Ta$_{2}$W$_{3}$Ge$_{2}$Si$_{8}$ (space group C2, no. 5)
functional: r2SCAN+rVV10
modulus of rigidity: 143 GPa
Young's modulus (Y): 350 GPa

Sr7YO8 (space group Fm-3m), (100) surface
functional: r2SCAN+rVV10
surface energy per unit area: 0.61 J/m^2

TaNb$_{5}$C$_{6}$ (space group C2/m, no. 12)
functional: r2SCAN, for the best-conducting or the mean polarisation
remark: above a zero of ε1 at 2.36 eV that is too damped to count
E$_{pl}$ of the lowest plasmon mode (best-conducting or average polarization): 18.01 eV

Cu$_{2}$Ta$_{4}$O$_{11}$ (space group P2$_{1}$2$_{1}$2$_{1}$, no. 19)
functional: r2SCAN+U
ρ$_{calc}$: 8.16 g/cm3
energy relative to competing phases: 24 meV per atom

CuTeCl5 (space group P4/n)
functional: AMSET without the carriers' screening of phonons (r2SCAN's bands fitted to HSE06's, with spin-orbit coupling)
relative contribution of polar optical phonons to electron scattering in the pure crystal at 300 K: 95 %
AMSET peak σS² along the most favourable axis divided by σS² along the least favourable axis at equal n-type doping and 300 K: 81.4
(S²σ)_max along the best-performing axis (n-type, T = 300 K, AMSET): 15.0 μW/(cm K²)
electron conductivity σ$_{n}$ at 300 K (10¹⁹ electrons/cm³, AMSET): 18 S/cm
electron mobility at n = 10¹⁹ cm⁻³ and 300 K (AMSET): 11 cm2/V·s

ErFe2Ga2C (space group P4/mmm)
functional: DFT-r2SCAN
ρ$_{calc}$: 8.61 g/cm3
energy relative to competing phases: 95 meV per atom
density of states at the Fermi energy: 0.50 per eV per atom

B1 scandium mononitride
functional: AMSET without the carriers' screening of phonons (r2SCAN's bands fitted to HSE06's, with spin-orbit coupling)
relative contribution of polar optical phonons to electron scattering in the pure crystal at 900 K: 98 %
AMSET peak σS² along the most favourable axis divided by σS² along the least favourable axis at equal n-type doping and 900 K: 1.0
(S²σ)_max along the best-performing axis (n-type, T = 900 K, AMSET): 24.6 μW/(cm K²)
electron conductivity σ$_{n}$ at 900 K (10¹⁹ electrons/cm³, AMSET): 71 S/cm
electron mobility at n = 10¹⁹ cm⁻³ and 900 K (AMSET): 44 cm2/V·s

SbAsTe3 (space group C2/m)
functional: DFT-HSE06
theoretical band gap: 0.84 eV

Ca4Mg13Al12 (space group I-43m)
functional: DFT-r2SCAN
bulk elastic modulus: 50 GPa

molybdenum dioxydichloride (space group Cmc2$_{1}$, no. 36)
functional: DFT-r2SCAN
theoretical E$_{P}$ at the smallest direct gap: 0.00 eV

ScPd$_{2}$Si (space group Cmcm, no. 63)
functional: DFT-r2SCAN
volume per atom: 15.9 A^3/atom

Mo$_{3}$C$_{2}$ (space group R$\bar{3}$c, no. 167)
functional: DFT-r2SCAN
r2SCAN superconducting gap anisotropy on the Fermi surface: 21 %
ξ$_{clean}$ (r²SCAN): 5 nm
r2SCAN London penetration depth λ$_{L}$ in the clean limit: 70 nm
λ⟨ω²⟩ (r2SCAN): 1329 meV²
r2SCAN logarithmically averaged phonon energy ħω_log: 16.6 meV

Li$_{7}$I$_{8}$ (space group Cm, no. 8)
functional: r2SCAN+D4
volume per atom: 28.8 A^3/atom

V$_{3}$C$_{2}$H (space group R$\bar{3}$m, no. 166)
functional: DFT-r2SCAN
lowest principal value of ρ$_{e}$-ph at 300 K from the r2SCAN functional: 18.16 μΩ·cm
resistivity ratio of the least conductive to the most conductive direction at the r2SCAN level: 1.25
Ziman resistivity ρ$_{e}$-ph at T = 77 K (r²SCAN): 1.17 μΩ·cm
temperature coefficient of the phonon-limited resistivity at 300 K in r2SCAN: 0.473 % per K
r2SCAN Drude scattering time τ at 300 K: 7.4 fs
r2SCAN plasma frequency: 5.62 eV

BeAl$_{2}$SnAs$_{4}$ (space group I$\bar{4}$2m, no. 121)
functional: DFT-HSE06
theoretical smallest direct band-gap energy E$_{g}$,dir: 1.81 eV
ρ$_{calc}$: 4.44 g/cm3
energy relative to competing phases: 3 meV per atom

Zr5In3B (space group P63/mcm)
functional: DFT-PBEsol
ρ$_{el}$-ph (T = 300 K, lowest-resistivity direction): 34.35 μΩ·cm
electrical resistivity anisotropy ratio (max/min): 4.91
phonon-limited electrical resistivity at 77 K from the Ziman formula: 13.61 μΩ·cm
temperature coefficient of the phonon-limited resistivity at 300 K: 0.354 % per K
electron mean free time in the Drude model at 300 K: 6.7 fs
DFT-PBEsol intraband plasma frequency: 3.16 eV